| Formula | Symmetry | Method | Magnetization M [Bohr magnetons per atom] |
|---|---|---|---|
| Au₃PbO₆ | R3̄, rhombohedral | r²SCAN | 0.00 |
| B₆P (boron subphosphide) | R3̄m, rhombohedral | r²SCAN | 0.00 |
| GaCuHf | P6₃/mmc, hexagonal | r²SCAN | 0.00 |
| GaScTe₃ | Cmc2₁, orthorhombic | HSE06+D3 | 0.00 |
| MgZrO₃ (magnesium zirconate) | R3c, rhombohedral | HSE06 | 0.00 |
| niobium indium carbide MAX phase | P6₃/mmc, hexagonal | r²SCAN | 0.00 |
| BeHg₃S₄ | I4̄2m, tetragonal | r2SCAN+rVV10 | 0.00 |
| ZnAg₆Mg₃ | P2₁/m, monoclinic | r²SCAN | 0.00 |